Simulation summary

According to r2SCAN, Zr₄Mo intermetallic (space group I4/m) has a ρ of 7.105 g cm⁻³, an average distance from each atom to its closest neighbor of 2.847 angstrom, an a-axis length of 7.937 angstrom, a unit-cell parameter c of 3.420 angstrom and a mean distance d_avg of the 14 nearest atoms from the Zr site of 3.263 angstrom.

At the r2SCAN level, RuPt intermetallic (space group P4/mmm) shows a ρ of 17.13 g cm⁻³, an average distance from each atom to its closest neighbor of 2.715 angstrom, an a-axis length of 2.715 angstrom, a unit-cell parameter c of 3.895 angstrom and a mean distance d_avg of the 12 nearest atoms from the Ru site of 2.728 angstrom.